compound	symmetry	case	method	remark	result
zinc-blende GaAs	F-43m	O on As's site, charge -1, O relaxed off the site	PBEsol	from a small supercell, whose images affect the defect strongly; rough, as an atom is too loosely held to be harmonic	O–Ga stretching force constant for the 2 nearest Ga atoms among the neighbors of O and of its initial site 6.6 eV/Å²; O–Ga stretching force constant for the 3rd nearest Ga among the neighbors of O and of its initial site 3.8 eV/Å²; O–Ga stretching force constant for the 4th nearest Ga among the neighbors of O and of its initial site 0.2 eV/Å²
fluorinated wurtzite ZnO(10-10), with 11.9 F per nm²	-	reaction Zn(CH3)* + F* → Zn vacancy + ZnF(CH3)(g) at a top Zn atom (originally bonded to 4 F and 1 O), 1.34 nm² cell	rev-vdW-DF2//r2SCAN+rVV10	not checked against measurements; the surface is metastable, as it has a lower form	etch product desorption energy 1.49 eV
(2×1) Si(100) with one hydrogen atom chemisorbed on each atom of the surface dimers	-	etch step (*Si)2(*SiH)SiH + HCl(g) → (*Si)(*SiH)SiHCl + *SiH (HCl breaking the Si-Si back bond; biaxially strained by +2%), cell area 1.23 nm²	rev-vdW-DF2//r2SCAN+rVV10	r2SCAN+rVV10 missed its lab check on barriers	activation energy from the adsorbed state 1.15 eV; TS energy relative to isolated reactants 0.94 eV; reverse barrier 1.23 eV; overall barrier height (largest energy of any state relative to any preceding state) 1.15 eV
beta-silicon nitride	P63/m	vacancy–germanium defect pair (v_N–Ge_Si), 3-fold Si-coordinated N site, mean distance 1.73 Å, total magnetic moment 0 μB for q = +1 and 1 μB for q = 0, metastable configuration for q = +1	HISS	this method missed its lab check	donor level (+1/0) above E_v 3.17 eV; donor level (+1/0) below E_c 3.46 eV
two-atom system of uncharged Sc and Ti in free space	-	lowest state found, E_int/V_nn, with V_nn the nuclear repulsion energy	scalar-relativistic r2SCAN	not checked against measurements; r2SCAN's free Ti atom has a configuration that isn't the lowest in CCSD(T)	screening function φ(1.4 Å) 0.00207; screening function φ(1.5 Å) 0.00117; screening function φ(1.6 Å) 0.000565; screening function φ(1.8 Å) -4.68e-05; screening function φ(2 Å) -0.000317
dissociative electron attachment to gas-phase ReO2 yielding O⁻ and ReO	-	-	r2SCAN-D4//ωB97X-D3(BJ)	not checked against measurements; a ground state's spin is unsure; lacks the spin-orbit correction	thermodynamic threshold energy at 0 K 5.79 eV
hydroxylated cubic bixbyite In2O3(111) at a bridging OH coverage of 3.4 per nm²	-	band of the Hf-O stretch of OH bonded to Hf and In (mixed with the In-O stretch of OH bonded to Hf and In; skeletal bend at In bonded to six O; one mode per cell) at the reacting site after the step O-H* + HfCl4 → O-HfCl3* + HCl, 1.8 nm² surface cell	r2SCAN+rVV10	such values missed their lab check in r2SCAN+rVV10; the product may have lower forms	harmonic frequency 426 cm-1; ω_harm (D in place of H) 402 cm-1
layered hexagonal Ga0.75Sc0.25N doped with 16.7 cat% Al, held flat	-	relaxed lattice parameters and positions (zero stress), one Ga28Sc12Al8N48 SQS, no configurational averaging	r2SCAN+rVV10	the same calculation in HSE06 missed its lab check	calculated E_gap (counting any defect levels) 2.25 eV
pseudomorphic Co on Ni(111)	-	-	PBEsol	the same calculation in r2SCAN+rVV10 missed its lab check on wetting	film growth energy per atom for ML 1 with unstrained bulk metal as the reference (negative sign = wetting) 0.11 eV; differential formation energy per atom of monolayer 2 (reference: unstrained bulk metal) -0.07 eV; change in surface energy on adding the first monolayer, relative to the bulk metal 0.33 J m⁻²; cohesive energy per atom of the first monolayer on the substrate, including film–substrate bonding, vs. free atoms (positive = bound) 5.71 eV; E_buried − E_overlayer per film atom, for the first monolayer under the top substrate layer -0.15 eV
gaseous EtCpH	-	name: 1-ethylcyclopentadiene	B2GP-PLYP-D3(BJ)//ωB97X-D3(BJ)	-	vertical IE 8.07 eV; adiabatic ionization energy (AIE) 7.84 eV
intermetallic ScAl	Pm-3m	oxygen interstitial defect (O_i)	r2SCAN	-	point-defect relaxation volume from a 216-site supercell calculation 0.7 Å³; nearest defect atom–Al distance 1.91 Å; Q_Bader(O), defect atom -1.80 e
clean (110) facet of Mo	-	MoCl5 adsorbed on a full inhibitor layer of imidazole (bound by imidazole → C3H3N2* + ½ H2; 5.9 per nm²), supercell area 1.54 nm², p_gas = 10 Pa	transition-state theory on rev-vdW-DF2//r2SCAN+rVV10	not checked against measurements; each molecule is taken to wait as the bound ion; the adsorbed precursor is ionized, so this holds only at about one per cell; with estimated vibrations	log10 of the equilibrium fractional coverage of the molecular (non-dissociated) precursor state at 400 °C, ignoring its reactions 0.0